First-principles data

* In-Ga-Zn oxide (amorphous, 2:1:3 metal atomic ratio), Ga atom (bonded to 4 O at 1.81 to 1.86 Å), defect-free, quenched sample 7: r2SCAN with semicore states (remark: such values missed their lab check; a learned potential made the glass) ⁷¹Ga QCC (C_Q) 10.2 MHz
* Sc solute at a Σ17 [001](410) symmetric tilt GB in fcc Cu, substituting on the most open Cu site, one solute atom per 0.79 nm²: r2SCAN (remark: this method missed its lab check) dopant or impurity segregation energy, bulk Cu substitutional site as zero (negative if trapped) -1.51 eV
* bare GaN(10-10), reaction ZnEt2 → ZnEt* + Et* (dissociative adsorption), 0.99 nm² cell: r2SCAN+rVV10 length of the newly formed Zn–N bond in the product 1.86 Å, length of the newly formed C–Ga bond in the product 1.98 Å
* cubic Y₂O₃, aluminum–silicon complex (Al_Y–Si_Y), charge +1, C1 symmetry, local vibrational mode: the highest of 5, mainly a stretch of O-Si: r2SCAN (remark: its lab check passed, but had no case like this) isotopic shift Δν in the harmonic approximation (³⁰Si relative to ²⁸Si at the Si atom of the defect) -12.2 cm^-1, harmonic isotopic shift on replacing ¹⁶O with ¹⁸O at a site 1.66 Å from the defect's Si -19.3 cm^-1
* wurtzite ZnO in P6₃mc, fluorine–tin complex (F_O–Sn_Zn), in its lowest form at each charge: DD-r2SCAN (remark: the pair may not be bound; not checked against measurements) Ω_rel for q = +3 with EF at the valence-band maximum 22.6 Å^3, relaxation volume of the defect with charge +3, electron chemical potential at the CBM 30.0 Å^3, ∂E^f/∂ε_biax, (001) plane, tensile ε > 0, q = +3, EF = VBM -321 meV/%, ∂E_form/∂ε for [100] uniaxial loading with free lateral relaxation, tensile strain positive, charge +3, Fermi energy at the VBM -88 meV/%
* gas-phase dissociative electron attachment e⁻ + YCl2(OtBu) → YCl2⁻ + OtBu: r2SCAN-D4//ωB97X-D3(BJ) (remark: not checked against measurements) thermochemical threshold at 0 K 3.80 eV
* TiSi2 in Cmcm, S trapped at a vacancy of Si, the lowest of the inequivalent Si sites, S next to 8 Si and 4 Ti, including the vacancy's formation, S taken from S2 gas, removed Si referred to the pure element: r2SCAN+rVV10 on rescaled r2SCAN geometries (remark: not checked against measurements) solution energy E_sol excluding zero-point energy 0.13 eV, ΔE_sol (with r2SCAN ZPE correction) 0.15 eV
* gaseous SbCl3(NH3), name: amminetrichloroantimony: G0W0@ωB97X-D3(BJ)//ωB97X-D3(BJ) ionisation energy of occupied level 1, counted from the highest, degenerate levels grouped 9.9 eV
* monoclinic HfO2 in P21/c, La on Hf's site next to Nb on Hf's site, charge +1, spin 1/2, about C1 symmetry, nucleus: Hf with 7 O at 2.02 to 2.22 Å, 2.22 Å from the atom with the most spin: HSE06 (remark: the isotropic part lacks core polarization) Hf-177 isotropic HFCC -7.76 MHz, ¹⁷⁷Hf anisotropic hyperfine parameter b (A∥ = a + 2b) -0.37 MHz
* gaseous As(OMe)3, name: trimethoxyarsine: binary-encounter-Bethe (BEB) theory on G0W0 levels//ωB97X-D3(BJ) (remark: not checked against measurements) electron kinetic energy at the ionisation cross-section peak (E_peak) 80 eV
* Y in P63/mmc, cleavage on the (0001) plane, cut between atomic planes 2.85 Å apart: r2SCAN (remark: a lower, probably false magnetic state was set aside) decohesion stress at 0.15 Å opening without atomic relaxation 3.32 GPa, decohesion stress at 0.3 Å opening without atomic relaxation 5.52 GPa, decohesion stress at 0.45 Å opening without atomic relaxation 6.64 GPa, decohesion stress at 0.6 Å opening without atomic relaxation 6.96 GPa, decohesion stress at 0.8 Å opening without atomic relaxation 7.63 GPa, decohesion stress at 1.05 Å opening without atomic relaxation 8.30 GPa
* initially clean Mo(110) with 14.3 S atoms added per nm², recoil ejection of S from the surface, kick along the outward normal to the S atom, which has 1 S-Mo bond to the surface and is outermost, 0.84 nm² cell at 0 K, one trajectory after a recoil of 6.231 eV: r2SCAN molecular dynamics force pulling the S atom back toward the surface at 127.18 fs 0.22 eV/Å
* the reaction Hf(NH3)F4* → Hf(NH3)F3* + F* on Hf/N-terminated HfN(100): harmonic transition-state theory on optB88-vdW//rev-vdW-DF2 (remark: the same calculation in rev-vdW-DF2 missed its lab check on barriers) log10 of the forward rate constant in s⁻¹ at 200 °C -1.1, log10 of the forward rate constant in s⁻¹ at 300 °C 1.0, log10 of the forward rate constant in s⁻¹ at 400 °C 2.6, 300 °C reverse rate constant per site at unit coverages, log10(k/s⁻¹) 6.2
* tetragonal ZrSiO₄ in I4₁/amd, gallium interstitial, in the lowest form on its migration path: r2SCAN (remark: not checked against measurements) lowest diagonal component of the elastic dipole tensor in its principal axes, for charge state +3 and a Fermi level at the valence band edge (positive if it swells the crystal) 11.7 eV, intermediate principal value of the elastic dipole tensor (positive = expansive) for charge state +3, Fermi level at the VBM 12.0 eV, P1 in the +3 charge state for EF = Ev (elastic dipole principal values ordered P1 ≥ P2 ≥ P3, positive for dilatation of the crystal) 21.9 eV
* regular As-As bond with added O near the interface of Al₂O₃ on As-terminated GaAs(001), 1.0 Å into the GaAs from interface 1, the upper As-terminated (001) face of GaAs against Al2O3: HSE06 (remark: one site in one model; the passivant doesn't stay bonded at the defect; the defect moves or rebonds away from this site) M_tot (spin) for charge state 0 0.00 μ_B, shortest bond length of the O atom, to Al, charge state 0 1.701 Å, IAO charge of the O atom, charge state 0 -0.89 e
* gaseous OsBr3, name: osmium tribromide: G0W0@ωB97X-D3(BJ)//ωB97X-D3(BJ) (remark: not checked against measurements) ionisation energy of occupied level 7, counted from the highest, degenerate levels grouped 11.0 eV, ionisation energy of occupied level 8, counted from the highest, degenerate levels grouped 11.4 eV, ionisation energy of occupied level 9, counted from the highest, degenerate levels grouped 11.6 eV, ionisation energy of occupied level 10, counted from the highest, degenerate levels grouped 11.7 eV, ionisation energy of occupied level 11, counted from the highest, degenerate levels grouped 11.9 eV, ionisation energy of occupied level 12, counted from the highest, degenerate levels grouped 12.2 eV
* MoCl₅(ads) → MoCl₄(ads) + Cl(ads) on Si-terminated Mo₃Si(110), N(CH₃)₂-precovered at 3.0 nm⁻², 1.35 nm² cell: harmonic transition-state theory on RPBE//rev-vdW-DF2 (remark: the layer rearranges into a higher form than its reference, and a lower one may exist; may be too fast, as any rise to the separated fragments isn't counted) log10 of the forward rate constant in s⁻¹ at 200 °C 10.0, log10 of the forward rate constant in s⁻¹ at 300 °C 10.5, log10 of the forward rate constant in s⁻¹ at 400 °C 10.8, log₁₀ of the reaction probability per gas-surface collision at 300 °C, without blocking by the layer -4.1
* the reaction Me-amd* → CH3NC(CH3)NCH2* + H* on Al-terminated Ni2Al3(10-11), Me-amd: N,N'-dimethylacetamidinate: RPBE//rev-vdW-DF2 (remark: not checked against measurements) ΔrE for separately adsorbed species -0.09 eV
* V_N near the Si₃N₄/Si(111) interface, 2.4 Å into the amorphous Si3N4 from interface 1, at a site bonded to 3 Si, Fermi level at the VBM of Si, against N2 molecules: HISS (remark: one site in one model; not checked against measurements) E_form(q = +1) 1.74 eV, E_form(q = 0) 4.63 eV
* the aqueous cleavage of the Ge-O bond of Ge(GeH3)3-OGeH3 (a cluster model of germanium's native oxide) by HCl, 3 further explicit waters, etchant at 1 mol/L, its parts already together, associative path: ωB97M-V/C-PCM//B3LYP-D4 (remark: this method missed its lab check; the change with temperature is unreliable; rough, as its top isn't a saddle) log10(k_Eyring/s⁻¹) per bond at 80 °C with 1 mol/L pre-associated etchant 6.8
* 2H-MoS₂, chlorine–rhenium complex (Cl_S–Re_Mo), 2H polytype, at the measured lattice, charge 0, atom: Re with 5 S at 2.31 to 2.38 Å, part of the defect: PBEsol ΔSCF on r2SCAN geometries (remark: such values missed their lab check, which had only other elements; the frozen core may make Re's shifts too large) Re 4f XPS chemical shift vs. Re on the Mo site (q = +1) -1.44 eV
* rutile SnO₂, tin-site chromium, charge -1, spin 3/2, about D2h symmetry, nucleus: O with 1 Cr at 2.02 Å and 2 Sn at 2.04 Å, 2.02 Å from the atom with the most spin, mean of 2 alike: HSE06 isotropic hyperfine interaction with the oxygen-17 nucleus 4.08 MHz, ¹⁷O anisotropic hfi parameter (A∥ − a)/2 -0.89 MHz, ¹⁷O quadrupolar coupling constant CQ 6.53 MHz, quadrupole asymmetry parameter 0.19, net spin within the atom's Voronoi cell 0.014 electrons, l = 0 projected spin population in the atom's PAW sphere -0.002 electrons
* CH₂CH₂I on I-precovered Ir(111) (4.8 I/nm²), 1.03 nm² cell: rev-vdW-DF2 (remark: this method missed its lab check on clean surfaces) formation energy E_f with respect to gaseous CH₄, HI and H₂ 1.16 eV, adsorption energy difference from the bare surface (positive if weaker) 0.75 eV
* Cr at the Σ13 (314̄0)[0001] symmetric tilt grain boundary in hcp Ru, substituting on the most compressed Ru site, one solute atom per 0.83 nm²: r2SCAN (remark: this method missed its lab check) dopant or impurity segregation energy, bulk Ru substitutional site as zero (negative if trapped) -0.33 eV
* fluorinated monoclinic ZrO2(-111), with 18.0 F per nm², reaction Zr* + 4 F* + CH3SH(g) → Zr vacancy + ZrF3(SCH3)(g) + HF(g) at a top Zr atom (originally bonded to 6 F; already out on the surface, 6.4 Å from its lattice site), in a rebuilt form of the surface, 1.33 nm² cell: ωB97M-V//r2SCAN+rVV10 (remark: r2SCAN+rVV10 missed its lab check on which materials etch; the surface has many rebuilt forms, and lower ones may exist; the surface is metastable, as it has a lower form) overall reaction energy per atom removed 3.52 eV
* hexagonal La2O3 in P-3m1, Ti on La's site, charge -1, atom: O with 1 Ti at 1.99 Å and 5 La at 2.67 to 3.13 Å, 2.0 Å from the defect: PBEsol ΔSCF on r2SCAN geometries (remark: such values missed their lab check; the ground state's spin is unsure) O 1s BE shift referenced to the same crystallographic site in the pristine host 0.43 eV, O 1s XPS chemical shift vs. the mean of all oxygen sites in the defect-free crystal 0.17 eV
* gas-phase dissociation AsH(NEtMe)2 → As(NEtMe)2 + H: PBE0-D3(BJ)//ωB97X-D3(BJ) (remark: not checked against measurements) bond cleavage energy at 0 K 2.76 eV
* aqueous Ge–Ge hydrolysis of the germanium model cluster GeH₂(GeH₃)–GeH₃, 2 further explicit waters, in pure water, direct path with no adduct: ωB97M-V/C-PCM//B3LYP-D4 (remark: this method missed its lab check; in ωB97M-V/SMD it lies below a neighboring minimum, so is no barrier from that side) Gibbs free energy of TS2 (2 H transfers) relative to the separated reactants at 25 °C 178.9 kJ/mol
* In-Ga-Zn oxide (amorphous, 10:1:1 metal atomic ratio), In atom (with a share of the trapped electrons; neighbours O at 2.09, 2.10, 2.10 and 2.32 Å; nearest metal In at 3.02 Å; 2.13 Å from the defect) at an O vacancy holding one H (charge -1; as H on metal; the missing O was bonded to 2 In and 1 Ga; nearest metals In at 1.6 Å, In at 2.1 Å, Ga at 2.4 Å, Zn at 3.6 Å and In at 3.9 Å): r2SCAN (remark: such values missed their lab check, which had only other elements; a learned potential made the glass; it may ionize in a larger cell; metals trap two of the electrons, and in HSE06 such forms are almost never as stable as charge +1) ¹¹⁵In quadrupole coupling C_Q (eQV_zz/h) 123 MHz, η (EFG) 0.74
* HF adsorbed on Si-terminated MnP-type RhSi(011) (axes b < a < c) precovered with 10.1 F per nm², 1.58 nm² cell: rev-vdW-DF2 (remark: this method missed its lab check on clean surfaces; the surface itself rearranges; the layer rearranges into a lower form than its reference; the layer has a lower arrangement that the search missed; may include a further rebuilding of the surface) Ead (negative = bound) -0.40 eV, adsorption energy difference from the bare surface (positive if weaker) -0.10 eV
* gaseous TaCl4(StBu), name: (tert-butanethiolato)tetrachlorotantalum: G0W0@ωB97X-D3(BJ)//ωB97X-D3(BJ) (remark: not checked against measurements) ionisation energy of occupied level 1, counted from the highest, degenerate levels grouped 9.9 eV, ionisation energy of occupied level 2, counted from the highest, degenerate levels grouped 10.4 eV, ionisation energy of occupied level 3, counted from the highest, degenerate levels grouped 11.1 eV, ionisation energy of occupied level 4, counted from the highest, degenerate levels grouped 11.3 eV, ionisation energy of occupied level 5, counted from the highest, degenerate levels grouped 11.6 eV, ionisation energy of occupied level 6, counted from the highest, degenerate levels grouped 12.3 eV
* hydroxylated β-Ga2O3(010), with 5.8 terminal OH and 5.8 bridging OH per nm², reaction O-GaEt2* + O → O-GaEt(CH2CH2)* + OH (hydrogen abstraction by a radical; following O-H* + GaEt3 → O-GaEt2* + C2H6; the grafted Ga is bonded to one O and one OH of the surface), 1.37 nm² cell: HSE06-D3(BJ)//r2SCAN+rVV10 (remark: not checked against measurements) reaction energy with both reactants and products at infinite separation -0.44 eV